Computed values

Co5 Fe3 (No. 65) by PBEsol+SOC → magnetic moment 2.05 μB per atom
Fe1 O6 Sr2 Zn1 (No. 225), under 9 GPa by WC → magnetic moment 0.40 μB per atom